Calculated properties

DFT-PBEsol gives the band of the Si-O stretch of OH bonded to Si (mixed with the motion of the slab's own bonds; bend of OH bonded to Si; the higher in wavenumber of 2 such; 4 modes per cell) at the reacting site before the step Ga-O-H* + HfCl4 → Ga-O-HfCl3* + HCl (earlier: GaMe3 binds at O-H and loses Me as CH4, then H2O replaces the grafted group's Me with OH, releasing CH4 (twice)) on α-cristobalite SiO2(101) surface with 4.9 single silanol groups per nm² (supercell cross-section 1.6 nm²) (remark: another conformer than in r2SCAN+rVV10) an average interatomic distance in the bonds that stretch of 1.635 Å.